{"compound": "gaseous NiF3", "system": "name: nickel trifluoride", "method": "ωB97M-V//ωB97X-D3(BJ)", "remark": "not checked against measurements", "electron affinity (vertical) [eV]": 4.34, "adiabatic electron affinity E_ea [eV]": 4.84, "anion vertical electron detachment energy (VEDE) [eV]": 5.34}